## Mg2Cd2S3Se (space group Cmmm), neutral S vacancy (next to 4 Cd and 2 Mg), 32-atom cell, from the pure elements
PBEsol results
defect formation enthalpy ΔH_f: 2.41 eV

## Al1 Co1 Ru1 (space group F-43m), neutral Ru-on-Al antisite defect, 24-atom supercell, referenced to the pure elements
PBEsol results
defect formation enthalpy ΔH_f: 1.84 eV

## Al2 Cu1 Rh3 (space group P4/mmm), neutral missing Al atom, 24-atom supercell, referenced to the pure elements
HSE06 results
remark: doubtful: it includes the strain energy of another functional's geometry
defect formation enthalpy ΔH_f: 4.82 eV

## Cu1 Ga2 La1 Zn1 (space group I-4m2), neutral missing Ga atom, 25-atom supercell, referenced to the pure elements
PET-OMat-S (machine-learned potential) results
defect formation enthalpy ΔH_f: 1.60 eV

## Mg2 O4 Zr1 (space group Fd-3m), neutral missing Mg atom, 28-atom supercell, referenced to the pure elements
HSE06 results
remark: doubtful: it includes the strain energy of another functional's geometry
defect formation enthalpy ΔH_f: 10.05 eV

## Ga2 Mg1 Nb1 (space group P4/mmm), neutral missing Mg atom, 32-atom supercell, referenced to the pure elements
optPBE-vdW results
remark: doubtful: it includes the strain energy of another functional's geometry
defect formation enthalpy ΔH_f: 0.22 eV

## Cu4 Te4 Ti1 (space group I-42m), neutral Cu-on-Ti antisite defect, 36-atom supercell, referenced to the pure elements
r2SCAN+D3(BJ) results
defect formation enthalpy ΔH_f: 3.01 eV

## La2 Sb2 Y1 (space group P4/mbm), neutral missing Sb atom, 30-atom supercell, referenced to the pure elements
HSE06 results
remark: doubtful: it includes the strain energy of another functional's geometry
defect formation enthalpy ΔH_f: 3.99 eV

## Pd1 Se3 Sn1 (space group C2/m), neutral missing Sn atom, 30-atom supercell, referenced to the pure elements
rVV10 results
remark: doubtful
defect formation enthalpy ΔH_f: 2.73 eV

## Ba1 Bi1 Hg1 Na1 (space group F-43m), neutral missing Hg atom, 32-atom supercell, referenced to the pure elements
r2SCAN+SOC results
remark: doubtful: it includes the strain energy of another functional's geometry
defect formation enthalpy ΔH_f: 0.40 eV

## Al2 C2 Ti3 W1 (space group P3m1), neutral missing C atom (next to 6 Ti), 32-atom supercell, referenced to the pure elements
r2SCAN+SOC results
defect formation enthalpy ΔH_f: 3.19 eV

## Al2 Eu1 Ga2 (space group I4/mmm), neutral Ga-on-Al antisite defect, 25-atom supercell, referenced to the pure elements
PET-OMat-S (machine-learned potential) results
defect formation enthalpy ΔH_f: 0.00 eV

## Cu2 Rh1 Ti1 (space group P4/mmm), neutral missing Cu atom, 32-atom supercell, referenced to the pure elements
r²SCAN results
defect formation enthalpy ΔH_f: 1.07 eV

## Li1 O6 Pb2 Sc1 (space group R3), neutral missing Li atom, 40-atom supercell, referenced to the pure elements
MACE-MPA-0 (machine-learned potential) results
defect formation enthalpy ΔH_f: 4.44 eV

## SrAl2S4 (space group Cccm), neutral O interstitial, 28-atom cell, from the pure elements
PBEsol results
defect formation enthalpy ΔH_f: -1.08 eV

## In4 N1 P3 (space group P3m1), neutral missing P atom (site 1 of 3), 32-atom supercell, referenced to the pure elements
r2SCAN-L results
defect formation enthalpy ΔH_f: 2.19 eV